Calculated properties

Zr₄CoAg (P4/mmm) by r²SCAN => B0 111 GPa
Pt₅Ge₂ (C2/c) by GGA-PBEsol => B0 192 GPa
RbHf5Te8 (C2/m) by r²SCAN => B0 38 GPa
La₆Sn₃O₂ (I4/mmm) by r2SCAN+rVV10 => B0 64 GPa